Q: What does ωB97X-D3(BJ) give for gaseous LuF (name: lutetium monofluoride)?
A: The interatomic distance d(Lu-F) is 1.921 angstrom.